Computed values

DFT (r2SCAN) gives an O atom (bonded to 2 In and 1 Ga; 3.36 Å from the defect) at interstitial H (charge -1; as a hydroxyl; nearest metals Ga at 2.4 Å, Zn at 2.5 Å, Ga at 3.1 Å, Ga at 3.6 Å and Zn at 3.6 Å) in underdense amorphous InGaZnO4 of density 5.24 g/cm³ (remark: not checked against measurements; a learned potential made the glass; it may ionize in a larger cell; metals trap two of the electrons, and in HSE06 such forms are almost never as stable as charge +1; includes a lasting rearrangement of the glass; without the cell's charged background, about 0.2 eV higher per unit of positive charge; with the core hole its sign may differ) an initial-state ΔBE(O 1s) vs. the O mean in the defect-free film of -0.05 eV and an initial-state O 1s core-level binding energy shift relative to the same atom in the defect-free structure of -0.01 eV.